| Crystal | Space group | System | Theory | Remark | Result | expt. |
|---|---|---|---|---|---|---|
| pyrochlore lutetium hafnate | Fd-3m | - | r²SCAN | - | theoretical smallest direct gap 3.190 eV | - |
| MoN2 (molybdenum dinitride) | P63/mmc | - | mBEEF | - | theoretical smallest direct gap 1.234 eV | - |
| ordered Cd0.8Zn0.2Te | R3m | - | PBEsol+D3(BJ) | - | theoretical smallest direct gap 0.730 eV | Cd0.8Zn0.2Te (alloy, F-43m): optical gap 1.57 eV (300 K, transmission cut-on energy, optical transmission) |
| Ga2AlP2As | Imm2 | - | Hartree-Fock+SOC | - | theoretical smallest direct gap 7.884 eV | - |
| ScKTe2 | R3m | - | GW (G0W0@r2SCAN) | - | theoretical smallest direct gap 2.428 eV | - |
| Ga6AlAs7 | R3m | - | r²SCAN | - | theoretical smallest direct gap 1.074 eV | - |
| RbLi2InBr5Cl | P1 | at 2 GPa | DD-r2SCANH | - | theoretical smallest direct gap 5.926 eV | - |
| Ca2HgPb | Fm-3m | - | HSE06 | doubtful: the gap is so narrow that the bands may be crossed or inverted | theoretical smallest direct gap 0.025 eV | - |
| Na2SnGeCl6 | R3 | -1.5% uniaxial strain along [1-100], other dimensions held | HSE06 | - | theoretical smallest direct gap 4.649 eV | - |
| TaRuAs | F-43m | - | TASK | - | theoretical smallest direct gap 1.768 eV | - |
| AlPS4 | I-4 | +1.5% biaxial strain in the (001) plane, other dimensions held | PBEsol | - | theoretical smallest direct gap 2.454 eV | - |
| YAgTiS4 | Imma | on the lattice of YAgHfS4 | HSE06 | - | theoretical smallest direct gap 1.025 eV | - |
| TiSiC2 | P-4m2 | -1% uniaxial strain along [110] | TASK | - | theoretical smallest direct gap 1.244 eV | - |
| zinc silicate-III | - | +1% biaxial strain in the (010) plane | DD-PBE0 | - | theoretical smallest direct gap 6.298 eV | unstrained Zn2SiO4 (willemite, R-3): band gap 5.4 eV |
| Rb2TlI3 | Immm | +0.75% biaxial strain in the (001) plane | HISS+SOC | - | theoretical smallest direct gap 3.825 eV; energy relative to the unstrained cell 0.335 meV/atom; mean in-plane stress, positive in tension 0.147 GPa | - |
| NaSrCO3F | P-6m2 | - | HSE06@PBE | - | theoretical smallest direct gap 5.324 eV | - |